Cr3 Cu2 Mn1 Se8 (R-3m), at a temperature of 600 K / DFT-r2SCAN / 50% quantile of the κL-weighted phonon frequency distribution: 45 1/cm / 90% quantile of the κL-weighted phonon frequency distribution: 105 1/cm
Al2 Dy2 O7 Sr1 (I4/mmm) / DFT-r2SCAN / first-neighbor distance r(Al–O): 1.85 Å / first-neighbor distance r(Dy–O): 2.21 Å / first-neighbor distance r(Sr–O): 2.61 Å
LiYMo2O8 (lithium yttrium double molybdate) (P-1) / DFT-r2SCAN / highest polar longitudinal optical phonon frequency: 991 1/cm
LiNbO2 (lithium niobite) (P63/mmc), positive charge carriers (holes) / r2SCAN + spin-orbit coupling / S (300 K, doping 1e+18 cm⁻³): 465 μV/K / S (300 K, doping 1e+19 cm⁻³): 271 μV/K / S (300 K, doping 1e+20 cm⁻³): 106 μV/K / S (300 K, doping 1e+21 cm⁻³): 27 μV/K